Computed values

## orthorhombic PbCl2, (0 0 1) facet, 19.9 Å thick
DFT-LDA results
electron affinity: 4.31 eV

## Mn2Ag2AlS6 in C2/m, (1 1 0) facet, 9.7 Å thick
r2SCAN meta-GGA results
electron affinity: 5.50 eV

## InGa3PAs3 in R3m, (11-20) facet, 4.0 Å thick
DFT (PBEsol) results
electron affinity: 3.70 eV

## KLi2LuSb2 in P-3m1, (11-20) facet, 6.9 Å thick
HSE06 hybrid DFT results
electron affinity: 2.46 eV

## HfGeN2O in Cc, (0 1 0) facet, 9.3 Å thick
DFT (PBEsol) results
remark: doubtful: the cells may differ in a second way, such as a distortion that only some of them made, so their differences needn't come from the stated change
electron affinity: 2.84 eV

## MgSO4 in I41/amd, (110) surface, 7.0 Å film
HISS results
electron affinity: 1.93 eV

## NbAsO5 in P4/n, (100) surface, 16.5 Å film
HSE12+SOC results
electron affinity: 4.68 eV

## scheelite-type BaMoO4 in I41/a, (001) surface, 9.5 Å film
v2-sregTM results
electron affinity: 2.79 eV

## CaTiN2 in Pmmn, (100) surface, 7.2 Å film
HSE06 hybrid DFT results
electron affinity: 1.44 eV

## HfSn2S2Se4, neutral Vac(S) center in a sheet, calculated in a cell of 27 atoms
HSE06 hybrid DFT results
remark: doubtful
electron affinity: 5.06 eV

## LiLuTe2 in R-3m, (11-20) facet, 10.5 Å thick
DFT (PBEsol) results
electron affinity: 3.79 eV

## TeSe2 in C2/m, atomically thin sheet, 2-layer
HSE06+D3 results
electron affinity: 3.81 eV

## CaCdPH in P63mc, (11-20) facet, 4.2 Å thick
r2SCAN+D3(BJ)-ATM results
electron affinity: 2.51 eV

## PH4I in P4/nmm, atomically thin sheet, 1-layer-thick film
TASK results
electron affinity: 1.20 eV

## Pb3CdS4 in Imm2, (1 0 0) facet, 8.1 Å thick
r2SCAN+rVV10 results
electron affinity: 3.23 eV

## Na2HgSnSe4 in I-4, (1 0 0) facet, 10.1 Å thick
AM05 results
electron affinity: 3.42 eV

## ordered Sn0.5Ge0.5Se2 in P21/m, atomically thin sheet, 1-layer-thick film
r2SCAN+D3(BJ) results
electron affinity: 5.57 eV

## LiBC in P63/mmc, (11-20) facet, 6.9 Å thick
r2SCAN meta-GGA results
electron affinity: 3.22 eV

## TaWReS6, Cl(S) center (next to 1 Re and 2 W) in a sheet, 1 in every 30 substituted
TM results
remark: doubtful
electron affinity: 4.46 eV

## Sc2Ga3AlN6 in Cmmm, (0 1 0) facet, 6.4 Å thick
r2SCAN meta-GGA results
electron affinity: 3.46 eV

## InAl3As3Sb in P3m1, (11-20) facet, 8.3 Å thick
GAM results
electron affinity: 3.50 eV

## Na2AgCl3 in I4/mmm, (0 0 1) facet, 8.3 Å thick
r2SCAN meta-GGA results
electron affinity: 2.39 eV

## Ca2MgWO6 in P21/c, (010) surface, 5.6 Å film
GAM results
electron affinity: 1.97 eV

## Zr2N2O in I4/mmm, (1 0 1) facet, 11.3 Å thick
HSE06 hybrid DFT results
electron affinity: 2.41 eV

## K2PdF3Br in Amm2, (0 1 0) facet, 14.8 Å thick
r2SCAN meta-GGA results
electron affinity: 3.84 eV

## NbS2Br2 in C2/m, sheet, 3 layers
r2SCAN+D3(BJ) results
electron affinity: 4.09 eV

## NdTeCl, (001) film, about 8 Å thick, with S for the outermost Te
HSE06 hybrid DFT results
electron affinity: 4.50 eV

## ordered BaSe0.5Te0.5 in R-3m, (11-20) facet, 19.0 Å thick
DFT-LDA results
electron affinity: 2.83 eV

## KO3I in P21/m, (100) surface, 8.3 Å film
HSE06 hybrid DFT results
electron affinity: 2.50 eV

## K3LaF6 in C2/m, (0 1 0) facet, 6.7 Å thick
DFT (PBEsol) results
electron affinity: 1.58 eV

## Ga2BP3 in P3m1, (11-20) facet, 3.6 Å thick
HISS results
electron affinity: 3.66 eV

## Ti2TeSe6, atomically thin sheet
HISS results
electron affinity: 4.90 eV